At the LAK with a full core hole on r2SCAN geometries level, an O atom (of a hydroxyl; neighbours Zn at 2.12 Å (which has 4 O), Zn at 2.13 Å (4 O), In at 2.21 Å (6 O); H at 0.996 Å; 1.0 Å from the defect) at interstitial H (charge +1; as a hydroxyl; nearest metals Zn at 2.5 Å, In at 2.6 Å, Zn at 2.6 Å, In at 2.8 Å and In at 3.0 Å) in amorphous InGaZnO4 of low density (4.75 g/cm³) (remark: such values missed their lab check; a learned potential made the glass) shows an O K-edge absorption onset shift relative to the same atom without the defect of 1.87 eV and a change in oxygen K-edge X-ray absorption centroid energy from that of the same atom without the defect of 1.19 eV. At the LAK with a full core hole on r2SCAN geometries level, an O atom (neighbours Ga at 1.81 Å (which has 4 O), In at 2.10 Å (6 O), In at 2.11 Å (6 O); 3.83 Å from the defect) at an O vacancy (charge +2; the missing O was bonded to 1 In and 2 Ga; nearest metals Ga at 1.8 Å, Ga at 2.2 Å, In at 2.7 Å, Ga at 3.5 Å and Ga at 3.5 Å) in amorphous indium-gallium oxide (1:2 In:Ga) (remark: such values missed their lab check; a learned potential made the glass; includes a lasting rearrangement of the glass) shows an O K-edge absorption onset shift relative to the same atom without the defect of -0.34 eV and a change in oxygen K-edge X-ray absorption centroid energy from that of the same atom without the defect of -0.25 eV.